Relaxed structures from a DFT study of a Si vacancy near the interface of SiO2 on relaxed Si0.75Ge0.25(001)

They can include metastable forms and reference structures, such as a clean host or a free molecule. Learned potentials proposed many of the starting structures, and made any amorphous part.

A periodic cell (Ge24H4O72Si111, charge +1, net moment 1 μB), relaxed in r2SCAN:
211
Lattice="10.9898 0 0 0 10.9898 0 0.0872 0.6446 30.3031" pbc="T T T"
O 10.485 5.309 0.029
O 10.93 0.38 0.305
O 5.29 9.106 0.403
O 3.489 10.916 0.414
Ge 6.571 1.191 0.528
Ge 1.65 7.27 0.454
Si 4.659 4.704 0.722
Si 6.566 6.246 0.724
Si 9.863 10.194 0.741
Si 0.968 1.527 0.888
Si 9.477 4.371 0.89
Si 5.766 8.227 1.711
Si 2.737 0.368 1.84
Si 5.577 2.897 1.941
Si 2.837 5.713 1.876
Si 0.093 8.482 1.892
Si 8.197 0.205 2.023
Si 10.821 2.991 2.198
Si 8.194 5.658 2.285
Si 4.191 7.111 3.226
Si 1.523 9.794 3.246
Si 4.147 1.603 3.293
Si 1.445 4.345 3.288
Si 9.685 7.154 3.335
Si 6.944 9.671 3.273
Si 9.512 1.559 3.475
Si 6.912 4.149 3.484
Ge 5.517 0.118 4.629
Ge 0.06 0.145 4.668
Si 2.805 2.975 4.686
Ge 0.058 5.706 4.697
Ge 5.49 5.655 4.689
Si 2.862 8.454 4.666
Si 8.34 8.468 4.745
Si 8.274 2.909 4.902
Ge 1.439 1.581 6.09
Si 4.136 4.306 6.135
Si 9.687 4.321 6.149
Ge 1.478 7.092 6.104
Ge 6.944 7.051 6.096
Si 4.171 9.789 6.104
Si 9.689 9.807 6.15
Ge 6.88 1.495 6.171
Si 2.825 0.18 7.479
Si 8.329 0.178 7.539
Si 5.518 2.942 7.506
Si 0.065 2.952 7.503
Si 2.815 5.683 7.522
Si 8.32 5.681 7.507
Si 0.079 8.447 7.506
Si 5.554 8.448 7.481
Si 4.161 1.573 8.857
Si 9.681 1.603 8.886
Si 1.449 4.289 8.869
Si 6.951 4.29 8.854
Si 4.19 7.086 8.863
Si 9.675 7.081 8.851
Si 1.477 9.795 8.868
Si 6.952 9.786 8.858
Si 2.832 2.942 10.237
Ge 0.039 5.664 10.229
Ge 5.575 5.689 10.238
Si 8.334 8.459 10.224
Ge 0.069 11.162 10.248
Ge 5.564 11.185 10.233
Si 8.341 2.994 10.268
Si 2.854 8.451 10.267
Si 4.181 4.307 11.611
Ge 1.445 7.044 11.645
Si 9.669 9.786 11.643
Ge 1.482 1.565 11.67
Ge 6.985 1.594 11.661
Si 9.662 4.365 11.709
Ge 7.001 7.098 11.662
Si 4.23 9.805 11.663
Si 0.065 2.964 13.002
Si 5.589 3.029 12.987
Si 2.821 5.627 13.014
Si 11.005 8.4 13.012
Si 5.627 8.474 13.046
Si 8.36 11.165 13.044
Si 8.375 5.809 13.147
Si 2.874 11.145 13.055
Si 4.275 1.622 14.315
Si 4.177 7.08 14.28
Si 1.411 9.705 14.316
Si 9.701 1.612 14.366
Si 1.448 4.248 14.401
Si 6.929 4.429 14.382
Si 7.069 9.777 14.465
Si 9.735 7.199 14.643
Si 8.331 3.056 15.648
Si 2.802 2.816 15.73
Si 2.816 8.346 15.694
Ge 0.12 11.165 15.677
Ge 5.666 11.225 15.69
Ge 5.517 5.841 15.769
Ge 0.129 5.625 15.888
Si 8.389 8.634 16.152
Ge 3.799 10.173 16.81
Si 2.028 0.822 16.898
Si 7.041 1.695 16.97
Si 4.101 4.34 16.974
Si 1.763 6.793 17.184
Ge 9.769 4.096 17.271
Si 6.833 7.214 17.263
O 9.054 9.58 17.416
H 10.734 2.999 17.735
O 8.229 1.054 17.929
O 2.843 5.41 17.902
O 7.508 6.027 18.147
Si 5.407 2.788 18.258
H 4.002 9.846 18.277
O 6.05 8.138 18.378
O 1.877 0.756 18.565
O 1.21 7.423 18.612
Si 8.719 10.674 18.623
O 4.412 1.583 18.77
Si 8.745 5.429 18.989
O 2.384 3.112 19.13
Si 2.262 4.658 19.337
Si 2.934 1.624 19.426
O 9.726 6.68 19.418
O 7.453 10.122 19.443
O 0.722 5.059 19.466
O 6.13 3.381 19.563
Si 0.313 6.619 19.73
Si 6.386 8.973 19.73
O 9.858 11.08 19.743
O 5.029 9.663 20.297
O 8.125 4.819 20.369
O 3.062 5.069 20.634
Si 6.612 4.354 20.738
O 5.573 5.59 20.811
O 6.992 8.045 20.92
O 3.028 1.299 20.988
O 3.774 7.504 21.025
O 0.736 6.964 21.233
Si 4.134 5.985 21.406
Si 10.199 11.058 21.355
Si 4.211 8.978 21.523
O 0.755 11.386 21.737
O 9.915 9.534 21.788
O 2.893 9.807 21.875
O 6.565 3.519 22.093
Si 2.333 11.314 22.086
O 9.29 1.028 22.315
Si 6.736 8.081 22.527
Si 0.464 6.644 22.808
O 5.278 8.789 22.751
O 3.976 5.736 22.987
O 6.776 6.562 23.057
O 11.053 5.129 23.184
O 10.099 7.405 23.185
Si 9.491 8.876 23.195
O 7.879 8.909 23.309
O 2.775 0.745 23.578
Si 6.264 3.054 23.605
O 1.795 7.048 23.642
Si 8.961 1.73 23.759
O 4.859 2.293 23.761
O 9.708 3.141 23.828
O 7.382 1.955 23.949
Si 10.011 4.627 24.336
Si 3.109 6.3 24.25
O 6.301 4.395 24.522
O 8.652 5.491 24.515
Si 7.078 5.821 24.471
O 10.164 9.541 24.471
Si 3.804 1.435 24.636
O 9.392 0.9 25.069
O 3.99 7.331 25.119
O 2.697 5.052 25.167
O 2.931 2.47 25.503
O 6.552 6.853 25.618
Si 10.14 10.606 25.661
O 4.551 11.416 25.68
O 10.726 4.692 25.779
O 0.687 10.942 26.005
Si 3.088 3.898 26.219
Si 5.169 7.491 26.232
O 5.246 9.059 26.642
O 4.558 4.112 26.848
O 9.42 10.005 26.991
Si 4.458 10.441 26.998
O 2.882 10.158 27.231
Si 10.506 4.911 27.363
Si 1.473 10.903 27.417
O 2.134 3.936 27.496
O 4.849 6.625 27.561
O 9.012 5.45 27.695
O 1.593 1.42 27.938
O 0.544 6.056 27.913
Si 5.083 5.083 28.028
O 10.731 3.466 28.101
O 6.629 4.654 28.186
Si 1.254 2.925 28.374
Si 10.034 9.587 28.438
O 4.996 11.075 28.415
O 0.607 10.034 28.463
O 10.05 8.008 28.737
Si 7.908 5.345 28.869
Si 0.213 6.958 29.232
O 4.358 4.92 29.467
O 7.396 6.763 29.521
H 7.368 2.36 29.595
O 9.25 10.333 29.639
O 1.631 3.048 29.931
O 8.506 4.416 30.075
Si 5.033 11.203 30.062
H 2.758 8.939 30.266

A periodic cell (Ge24H4O72Si111), relaxed in r2SCAN:
211
Lattice="10.9898 0 0 0 10.9898 0 0.0872 0.6446 30.3031" pbc="T T T"
O 10.598 5.275 0.138
H 2.742 8.323 0.055
O 10.953 0.367 0.308
O 5.295 9.102 0.424
O 3.504 10.923 0.398
Ge 6.604 1.18 0.536
Ge 1.736 7.298 0.565
Si 4.702 4.698 0.712
Si 6.584 6.253 0.755
Si 9.893 10.19 0.775
Si 0.976 1.537 0.86
Si 9.505 4.357 0.915
Si 5.774 8.219 1.732
Si 2.745 0.375 1.822
Si 5.596 2.879 1.935
Si 2.882 5.672 1.903
Si 0.116 8.479 1.933
Si 8.214 0.183 2.04
Si 10.825 2.952 2.213
Si 8.208 5.635 2.299
Si 4.222 7.07 3.248
Si 4.165 1.575 3.282
Si 1.46 4.303 3.286
Si 9.706 7.121 3.342
Si 6.96 9.643 3.278
Si 1.545 9.791 3.256
Si 9.529 1.517 3.492
Si 6.928 4.112 3.485
Ge 5.52 11.067 4.621
Si 2.809 2.924 4.676
Ge 5.505 5.602 4.7
Ge 0.07 5.659 4.692
Si 2.868 8.412 4.659
Si 8.348 8.421 4.739
Ge 0.065 11.087 4.682
Si 8.276 2.86 4.903
Ge 1.448 1.526 6.081
Si 4.139 4.24 6.125
Si 9.695 4.266 6.136
Ge 1.488 7.036 6.095
Ge 6.964 6.995 6.081
Si 4.18 9.731 6.091
Si 9.695 9.742 6.149
Ge 6.884 1.435 6.164
Si 0.061 2.881 7.48
Si 5.507 2.864 7.496
Si 2.811 5.606 7.505
Si 8.323 5.618 7.488
Si 0.075 8.368 7.498
Si 5.559 8.371 7.453
Si 2.821 11.096 7.459
Si 8.32 11.088 7.527
Si 4.152 1.479 8.842
Si 1.443 4.198 8.845
Si 6.942 4.226 8.813
Si 4.202 6.998 8.824
Si 9.679 6.991 8.843
Si 1.477 9.713 8.842
Si 6.942 9.693 8.838
Si 9.676 1.523 8.853
Si 2.813 2.838 10.215
Si 8.316 2.91 10.204
Ge 11.015 5.545 10.213
Ge 5.558 5.59 10.217
Si 2.861 8.348 10.212
Si 8.316 8.356 10.2
Ge 0.06 11.076 10.21
Ge 5.535 11.064 10.212
Ge 6.94 1.527 11.574
Si 4.162 4.192 11.583
Ge 1.489 6.912 11.569
Ge 6.988 6.984 11.639
Si 9.649 9.703 11.589
Ge 1.472 1.452 11.653
Si 9.631 4.225 11.672
Si 4.21 9.667 11.652
Si 0.045 8.273 12.86
Si 8.317 11.133 12.934
Si 11.01 2.821 12.979
Si 5.546 2.893 12.957
Si 2.835 5.515 12.998
Si 5.593 8.32 13.04
Si 2.847 11.003 13.037
Si 8.314 5.62 13.101
Si 4.228 1.481 14.307
Si 1.421 4.106 14.341
Si 4.257 6.835 14.332
Si 1.381 9.541 14.262
Si 7.021 9.758 14.32
Si 9.691 1.445 14.366
Si 6.828 4.274 14.379
Si 9.771 7.028 14.414
Si 8.275 2.91 15.613
Si 2.809 8.151 15.615
Ge 8.899 8.946 15.649
Si 10.811 10.715 15.606
Si 2.632 2.567 15.688
Ge 5.638 11.111 15.725
Ge 0.119 5.539 15.782
Ge 5.647 5.715 15.953
Si 4.083 4.093 16.755
Ge 3.713 9.993 16.753
Si 1.781 0.52 16.868
Si 7.069 1.568 17.055
Si 1.766 6.626 17.139
Ge 9.586 4.216 17.157
O 2.785 5.252 17.791
H 10.452 3.176 17.883
Si 8.089 8.578 17.853
O 8.288 0.892 17.975
O 7.96 6.981 18.12
Si 5.317 2.644 18.221
H 3.896 9.628 18.219
O 6.606 9.141 18.344
O 1.776 0.608 18.55
O 1.21 7.254 18.579
O 4.353 1.37 18.657
Si 8.692 5.72 18.828
O 9.106 9.494 18.8
O 2.411 2.979 19.107
Si 2.294 4.533 19.249
Si 8.697 11.014 19.273
Si 2.896 1.463 19.351
O 0.76 4.911 19.496
O 5.709 3.369 19.625
O 9.81 6.537 19.701
Si 0.406 6.473 19.781
O 7.822 4.897 19.921
Si 6.422 9.567 19.904
O 9.865 0.734 20.152
O 7.342 10.877 20.183
O 4.892 9.864 20.33
O 3.12 5.052 20.498
Si 6.465 4.378 20.615
O 3.035 1.182 20.926
O 5.549 5.673 20.889
O 3.745 7.571 20.886
O 6.96 8.353 20.861
Si 4.057 6.054 21.325
O 0.896 6.883 21.26
Si 4.128 9.015 21.488
Si 10.264 11.392 21.694
O 2.777 9.765 21.924
O 9.937 9.825 21.879
O 6.717 3.58 21.999
O 0.821 0.622 22.073
Si 2.402 11.329 22.152
Si 6.718 8.235 22.463
O 9.37 1.266 22.716
O 5.206 8.812 22.712
Si 0.411 6.69 22.795
O 3.815 5.877 22.905
O 6.888 6.716 22.952
O 10.046 7.527 23.012
O 10.918 5.187 23.165
Si 9.451 9.001 23.171
O 7.837 9.082 23.264
Si 6.314 3.236 23.53
O 3.01 0.714 23.59
O 4.987 2.341 23.681
O 1.655 7.086 23.763
Si 9.009 1.902 24.155
O 7.482 2.359 24.18
Si 3.037 6.37 24.245
O 6.126 4.63 24.339
O 9.951 3.17 24.42
Si 7.049 5.96 24.373
Si 10.033 4.768 24.462
O 8.578 5.476 24.524
O 10.069 9.546 24.53
Si 3.981 1.492 24.62
O 2.743 5.078 25.149
O 3.94 7.394 25.106
O 9.186 0.859 25.367
O 3.059 2.511 25.456
O 6.533 6.992 25.519
O 4.727 11.52 25.707
O 10.818 5.196 25.799
Si 10.047 10.556 25.762
O 0.604 10.939 26.012
Si 3.172 3.933 26.192
Si 5.147 7.559 26.185
O 5.226 9.114 26.623
O 4.641 4.156 26.82
Si 4.498 10.52 26.985
O 9.422 9.845 27.077
O 2.901 10.304 27.138
Si 10.595 5.123 27.389
Si 1.452 10.945 27.386
O 2.219 3.944 27.471
O 4.891 6.67 27.515
O 9.102 5.64 27.746
O 1.505 1.47 27.889
O 10.766 3.6 27.965
Si 5.161 5.138 27.993
O 6.721 4.744 28.126
O 0.692 6.136 28.051
Si 1.248 2.99 28.314
O 5.019 11.085 28.432
Si 10.092 9.549 28.52
O 0.659 10.031 28.46
Si 7.968 5.433 28.871
O 10.126 8.003 28.935
O 4.446 4.951 29.434
Si 0.32 6.978 29.391
H 7.402 2.363 29.608
O 7.413 6.815 29.552
O 9.286 10.344 29.669
O 1.574 3.08 29.887
O 8.564 4.46 30.041
Si 5.057 11.2 30.077

A periodic cell (Ge24H4O72Si111), relaxed in r2SCAN:
211
Lattice="10.9898 0 0 0 10.9898 0 0.0872 0.6446 30.3031" pbc="T T T"
O 10.591 5.291 0.134
H 2.737 8.335 0.052
O 10.95 0.379 0.303
O 5.291 9.113 0.42
O 3.5 10.933 0.395
Ge 6.599 1.191 0.532
Ge 1.731 7.31 0.56
Si 4.699 4.711 0.707
Si 6.582 6.265 0.751
Si 9.889 10.201 0.769
Si 0.973 1.548 0.856
Si 9.502 4.368 0.911
Si 5.77 8.229 1.728
Si 2.74 0.385 1.819
Si 5.59 2.89 1.93
Si 2.878 5.683 1.899
Si 0.11 8.489 1.928
Si 8.21 0.193 2.034
Si 10.821 2.964 2.208
Si 8.204 5.645 2.296
Si 4.217 7.081 3.244
Si 4.16 1.586 3.278
Si 1.455 4.314 3.283
Si 9.7 7.132 3.338
Si 6.955 9.653 3.274
Si 1.54 9.801 3.251
Si 9.524 1.528 3.487
Si 6.922 4.123 3.481
Ge 5.514 11.076 4.617
Ge 0.059 0.107 4.677
Si 2.803 2.934 4.673
Ge 5.499 5.612 4.696
Ge 0.063 5.669 4.688
Si 2.862 8.421 4.655
Si 8.342 8.431 4.736
Si 8.27 2.87 4.898
Ge 1.441 1.535 6.077
Si 4.133 4.25 6.121
Si 9.688 4.276 6.132
Ge 1.482 7.046 6.091
Ge 6.956 7.004 6.079
Si 4.174 9.741 6.087
Si 9.689 9.753 6.144
Ge 6.879 1.445 6.16
Si 0.053 2.889 7.476
Si 5.5 2.873 7.492
Si 2.803 5.615 7.502
Si 8.316 5.626 7.485
Si 0.069 8.378 7.494
Si 5.55 8.38 7.45
Si 2.813 11.105 7.454
Si 8.314 11.098 7.523
Si 4.143 1.489 8.836
Si 1.436 4.206 8.84
Si 6.935 4.233 8.812
Si 4.192 7.007 8.823
Si 9.672 7.001 8.838
Si 1.47 9.722 8.84
Si 6.936 9.702 8.833
Si 9.668 1.533 8.85
Si 2.805 2.847 10.21
Si 8.307 2.917 10.204
Ge 5.55 5.599 10.214
Ge 11.007 5.553 10.205
Si 2.85 8.357 10.213
Si 8.311 8.367 10.195
Ge 0.054 11.087 10.206
Ge 5.525 11.072 10.205
Ge 6.926 1.532 11.572
Si 4.154 4.201 11.58
Ge 1.475 6.917 11.568
Ge 6.981 6.995 11.633
Si 4.203 9.677 11.647
Si 9.644 9.714 11.585
Ge 1.465 1.462 11.651
Si 9.624 4.238 11.668
Si 11.024 8.282 12.86
Si 8.307 11.139 12.93
Si 11.005 2.836 12.973
Si 5.537 2.902 12.955
Si 2.827 5.524 12.996
Si 5.589 8.331 13.034
Si 2.842 11.012 13.033
Si 8.306 5.634 13.097
Si 4.222 1.488 14.307
Si 9.666 1.473 14.347
Si 1.412 4.12 14.341
Si 4.254 6.845 14.326
Si 1.386 9.538 14.25
Si 7.026 9.753 14.327
Si 6.817 4.292 14.373
Si 9.746 7.054 14.424
Si 8.266 2.933 15.604
Si 2.811 8.16 15.608
Si 8.863 8.937 15.622
Ge 10.773 10.708 15.633
Si 2.628 2.58 15.691
Ge 5.641 11.121 15.722
Ge 0.11 5.559 15.781
Ge 5.645 5.732 15.949
Si 4.082 4.109 16.747
Ge 3.72 9.997 16.752
Si 1.799 0.532 16.889
Si 7.07 1.585 17.047
Si 1.765 6.64 17.134
Ge 9.584 4.227 17.153
O 2.784 5.264 17.784
Si 8.095 8.59 17.812
H 10.452 3.183 17.869
O 8.289 0.914 17.967
O 7.978 6.994 18.094
Si 5.322 2.664 18.211
H 3.906 9.626 18.216
O 6.613 9.145 18.323
O 1.797 0.614 18.57
O 1.214 7.267 18.575
O 4.365 1.388 18.655
Si 8.697 5.737 18.82
O 9.115 9.507 18.758
O 2.417 2.993 19.108
Si 2.294 4.546 19.244
Si 8.707 11.021 19.252
Si 2.914 1.482 19.36
O 0.76 4.923 19.488
O 5.712 3.394 19.613
O 9.813 6.553 19.697
Si 0.408 6.486 19.776
O 7.822 4.924 19.916
Si 6.434 9.566 19.885
O 9.875 0.736 20.134
O 7.357 10.873 20.167
O 4.904 9.87 20.312
O 3.118 5.07 20.493
Si 6.465 4.4 20.607
O 6.967 8.352 20.844
O 3.063 1.21 20.936
O 5.547 5.692 20.886
O 3.743 7.587 20.881
Si 4.055 6.071 21.321
O 0.9 6.892 21.255
Si 4.137 9.031 21.476
Si 10.276 11.402 21.677
O 2.791 9.786 21.914
O 9.958 9.835 21.872
O 6.714 3.596 21.988
O 0.834 0.643 22.05
Si 2.413 11.349 22.148
Si 6.728 8.245 22.447
O 9.381 1.277 22.698
O 5.217 8.826 22.697
Si 0.413 6.7 22.79
O 3.814 5.89 22.901
O 6.896 6.729 22.946
O 10.047 7.535 23.003
O 10.924 5.198 23.162
Si 9.46 9.013 23.16
O 7.846 9.097 23.243
Si 6.316 3.248 23.519
O 3.008 0.727 23.594
O 4.987 2.357 23.676
O 1.656 7.102 23.758
Si 9.013 1.91 24.137
O 7.485 2.366 24.158
Si 3.037 6.386 24.24
O 6.132 4.641 24.332
O 9.951 3.179 24.409
Si 7.054 5.973 24.367
Si 10.036 4.777 24.457
O 8.583 5.489 24.52
O 10.074 9.551 24.524
Si 3.983 1.508 24.618
O 2.742 5.095 25.147
O 3.943 7.409 25.1
O 9.185 0.866 25.348
O 3.06 2.528 25.452
O 6.536 7.004 25.513
O 4.73 0.548 25.705
O 10.819 5.201 25.797
Si 10.048 10.566 25.752
O 0.603 10.956 26.005
Si 3.171 3.95 26.188
Si 5.151 7.574 26.179
O 5.23 9.129 26.615
O 4.64 4.173 26.815
Si 4.498 10.533 26.979
O 9.422 9.86 27.068
O 2.9 10.314 27.126
Si 10.594 5.13 27.386
Si 1.453 10.958 27.377
O 2.219 3.957 27.469
O 4.894 6.687 27.509
O 9.102 5.648 27.742
O 1.512 1.481 27.884
O 10.767 3.607 27.963
Si 5.161 5.154 27.988
O 0.69 6.144 28.049
O 6.719 4.756 28.123
Si 1.25 3 28.311
O 5.014 11.096 28.428
Si 10.092 9.563 28.511
O 0.659 10.044 28.451
Si 7.967 5.443 28.868
O 10.125 8.016 28.924
O 4.444 4.968 29.428
Si 0.316 6.989 29.386
O 7.413 6.826 29.548
H 7.397 2.374 29.603
O 9.285 10.355 29.661
O 1.575 3.09 29.883
O 8.562 4.47 30.038
Si 5.053 11.211 30.073

A periodic cell (Ge24H4O72Si111), relaxed in r2SCAN:
211
Lattice="10.9898 0 0 0 10.9898 0 0.0872 0.6446 30.3031" pbc="T T T"
H 2.701 8.301 0.029
O 10.537 5.285 0.099
O 10.921 0.366 0.303
O 5.269 9.085 0.402
O 3.477 10.906 0.393
Ge 6.573 1.167 0.535
Ge 1.689 7.275 0.527
Si 4.671 4.676 0.719
Si 6.56 6.229 0.736
Si 9.861 10.18 0.755
Si 0.949 1.523 0.881
Si 9.483 4.344 0.902
Si 5.747 8.201 1.71
Si 2.72 0.351 1.82
Si 5.569 2.863 1.941
Si 2.845 5.664 1.887
Si 0.082 8.463 1.911
Si 8.186 0.168 2.032
Si 10.797 2.949 2.215
Si 8.18 5.617 2.285
Si 4.19 7.065 3.228
Si 1.514 9.774 3.242
Si 4.134 1.559 3.279
Si 1.432 4.298 3.283
Si 9.67 7.107 3.328
Si 6.924 9.625 3.264
Si 9.496 1.511 3.484
Si 6.903 4.102 3.481
Si 2.84 8.403 4.648
Ge 5.49 11.052 4.613
Si 2.781 2.914 4.669
Ge 5.476 5.599 4.68
Ge 0.037 5.652 4.685
Si 8.307 8.401 4.726
Ge 0.04 11.083 4.667
Si 8.249 2.851 4.9
Ge 1.42 1.522 6.079
Si 4.115 4.242 6.102
Si 9.667 4.257 6.135
Ge 1.454 7.034 6.081
Ge 6.922 6.98 6.089
Si 4.146 9.726 6.087
Si 9.656 9.733 6.113
Ge 6.854 1.424 6.151
Si 0.034 2.877 7.485
Si 5.48 2.866 7.47
Si 2.784 5.604 7.48
Si 8.293 5.6 7.495
Si 0.029 8.371 7.467
Si 5.515 8.367 7.459
Si 2.791 11.094 7.461
Si 8.296 11.073 7.5
Si 4.132 1.5 8.824
Si 9.652 1.49 8.836
Si 1.43 4.212 8.833
Si 6.917 4.19 8.819
Si 4.138 6.998 8.827
Si 9.651 6.998 8.828
Si 1.41 9.716 8.821
Si 6.919 9.694 8.823
Si 2.787 2.845 10.206
Si 8.298 2.843 10.203
Ge 5.522 5.584 10.184
Ge 11.01 5.572 10.193
Si 2.753 8.348 10.2
Si 8.301 8.37 10.19
Ge 0.03 11.074 10.231
Ge 5.525 11.091 10.181
Si 4.102 9.734 11.535
Ge 6.965 1.448 11.631
Si 4.136 4.206 11.57
Si 9.668 4.175 11.588
Ge 1.379 6.964 11.649
Ge 6.953 6.983 11.586
Si 9.624 9.693 11.623
Ge 1.451 1.472 11.658
Si 5.475 8.389 12.84
Si 5.534 2.872 12.905
Si 8.354 5.566 12.944
Si 11.004 2.826 13.002
Si 2.775 5.525 12.982
Si 10.935 8.329 13.027
Si 2.797 11.009 13.037
Si 8.348 11.051 13.067
Si 6.931 4.23 14.231
Si 4.161 6.992 14.188
Si 4.238 1.491 14.268
Si 6.862 9.616 14.28
Si 9.777 1.425 14.444
Si 1.419 4.145 14.374
Si 1.308 9.667 14.376
Si 9.591 6.926 14.459
Ge 5.8 5.909 15.523
Si 8.334 2.938 15.59
Si 7.646 7.804 15.589
Si 2.817 8.283 15.611
Si 2.853 2.775 15.689
Ge 5.645 11.108 15.674
Ge 0.098 5.566 15.845
Ge 10.892 10.843 15.963
Si 1.943 0.776 16.835
Si 4.288 4.353 16.828
Ge 3.736 10.121 16.782
Si 7.088 1.567 16.95
Si 1.797 6.746 17.106
Ge 9.596 4.201 17.233
O 2.927 5.376 17.759
O 8.276 0.87 17.874
H 10.454 3.129 17.919
Si 7.728 8.299 17.868
Si 5.466 2.731 18.217
H 3.925 9.74 18.244
O 7.714 6.765 18.435
O 1.905 0.783 18.532
O 6.34 8.929 18.495
O 8.872 9.328 18.495
O 1.323 7.353 18.58
O 4.497 1.497 18.73
Si 8.744 5.656 18.996
O 2.607 3.114 19.137
Si 8.664 10.859 19.072
Si 2.418 4.657 19.224
Si 3.015 1.575 19.381
O 0.866 4.992 19.419
O 6.024 3.433 19.563
O 9.904 6.627 19.608
Si 0.494 6.546 19.744
O 9.887 0.464 19.97
Si 6.368 9.541 19.997
O 7.357 10.814 20.054
O 8.087 4.858 20.254
O 3.204 5.221 20.472
O 4.897 9.968 20.503
Si 6.609 4.386 20.707
O 5.663 5.679 20.884
O 3.06 1.238 20.954
O 6.948 8.412 21.027
O 3.893 7.633 21.077
O 0.947 6.904 21.246
Si 4.194 6.087 21.381
Si 10.228 11.299 21.554
Si 4.169 9.103 21.666
O 0.776 0.606 21.944
O 9.927 9.752 21.885
O 2.771 9.807 22.013
O 6.638 3.546 22.074
Si 2.358 11.376 22.138
O 9.303 1.236 22.509
Si 6.725 8.298 22.627
Si 0.486 6.666 22.784
O 3.916 5.778 22.939
O 5.249 8.962 22.902
O 10.115 7.482 23.03
O 6.783 6.751 23.069
O 10.999 5.163 23.154
Si 9.53 8.954 23.219
O 7.923 9.038 23.422
O 2.89 0.803 23.598
Si 6.285 3.192 23.607
O 1.752 7.051 23.729
O 4.913 2.379 23.783
Si 8.979 1.838 23.98
O 7.432 2.208 24.132
O 9.865 3.151 24.211
Si 3.103 6.306 24.249
O 6.214 4.577 24.449
Si 10.042 4.728 24.396
Si 7.076 5.947 24.446
O 8.63 5.522 24.476
O 10.248 9.492 24.537
Si 3.894 1.486 24.662
O 4.009 7.32 25.119
O 9.257 0.807 25.18
O 2.74 5.034 25.155
O 2.985 2.466 25.554
O 6.588 6.942 25.639
Si 10.12 10.563 25.716
O 4.651 11.462 25.692
O 10.799 5.026 25.784
O 0.639 11.017 26.045
Si 3.137 3.91 26.233
Si 5.174 7.517 26.238
O 5.223 9.08 26.651
O 4.615 4.125 26.838
O 9.435 9.903 27.03
Si 4.475 10.482 26.995
O 2.885 10.244 27.186
Si 10.562 5.041 27.374
Si 1.467 10.951 27.429
O 2.195 3.965 27.52
O 4.869 6.638 27.564
O 9.066 5.559 27.717
O 1.579 1.459 27.97
O 10.756 3.539 28
Si 5.133 5.096 28.019
O 0.631 6.103 28.007
O 6.687 4.689 28.148
Si 1.255 2.978 28.363
O 5.007 11.083 28.423
Si 10.067 9.562 28.483
O 0.634 10.039 28.471
Si 7.945 5.383 28.865
O 10.091 8.003 28.853
Si 0.268 6.966 29.336
O 4.41 4.899 29.452
O 7.4 6.775 29.537
H 7.37 2.346 29.606
O 9.256 10.335 29.645
O 1.563 3.095 29.934
O 8.544 4.42 30.04
Si 5.032 11.189 30.07
